Q: What does r2SCAN+rVV10, harmonic give for AcKPo2 in P-3m1 (element: K)?
A: The frequency of the lowest-lying optic mode at the Brillouin-zone centre from r2SCAN with van der Waals interactions (negative when imaginary) is 63 cm-1, the maximum Γ-point phonon frequency ω_max (r²SCAN, no non-analytic term correction) is 134 cm-1, the softest cell-doubling zone-boundary phonon in r2SCAN (imaginary frequencies given as negative) is 19 cm-1, the largest imaginary phonon frequency (r2SCAN, given as negative, 0 if none) is 0 cm-1, the highest frequency in the r²SCAN phonon dispersion is 145 cm-1 and the mean phonon wavenumber at the r²SCAN level is 75 cm-1.

Task: estimate the r2SCAN+rVV10, harmonic result for CsBaBi in P4/nmm (element: Cs).
Answer: frequency of the lowest-lying optic mode at the Brillouin-zone centre from r2SCAN with van der Waals interactions (negative when imaginary) 25 cm-1, maximum Γ-point phonon frequency ω_max (r²SCAN, no non-analytic term correction) 102 cm-1, softest cell-doubling zone-boundary phonon in r2SCAN (imaginary frequencies given as negative) 10 cm-1, largest imaginary phonon frequency (r2SCAN, given as negative, 0 if none) 0 cm-1, highest frequency in the r²SCAN phonon dispersion 113 cm-1 and mean phonon wavenumber at the r²SCAN level 57 cm-1